Compound  System  Theory  Remark  Lower end of the estimated range of log10 of the Mo(110) versus hydroxylated Si3N4 uptake-rate ratio at 250 °C  Lower end of the estimated range of log10 of the Mo(110) versus hydroxylated Si3N4 uptake-rate ratio at 400 °C  Upper limit of log10 of the uptake rate on Mo(110) over that on hydroxylated Si3N4 at 250 °C  Upper limit of log10 of the uptake rate on Mo(110) over that on hydroxylated Si3N4 at 400 °C
bare Mo(110) versus β-Si3N4(0001) with 6.0 OH and 6.0 NH per nm²  initial uptake of MoCl5 after the inhibitor aniline (100 Pa; a full layer wherever it stays), precursor partial pressure 10 Pa  transition-state theory on optB88-vdW//r2SCAN+rVV10 (no better than guessing on published processes)  r2SCAN+rVV10 missed its lab check on sticking probabilities; first steps on ideal surfaces, not a film's selectivity; the limits are for a further step that takes 1 s or no time; the slab has a lower form; this approach missed its lab check on selectivity; uptake on hydroxylated Si3N4 may be too high  0.0  2.8  4.1  4.2